First-principles data

## YAuBi2, thin film exposing the (101) face, approximately 8 Å in thickness, {112}-oriented in the parent tetragonal frame, antimony in place of the outermost bismuth
BEEF-vdW results
work function φ: 4.4 eV

## In3Al2P5 [C2/m, no. 12], (010) surface, 7.5 Å thick
HSE06 results
remark: doubtful: this k-mesh is coarse for a metal
work function φ: 4.9 eV